Computed values

According to HSE06 at r²SCAN's lattice, the As–S complex (AsSi–SSi) in diamond cubic Si [Fd3̄m] (charge 0, Cs but nearly C3v symmetry) has an average S–Si bond length (3 bonds of the defect S, 64-site supercell, single k-point) of 2.290 Å.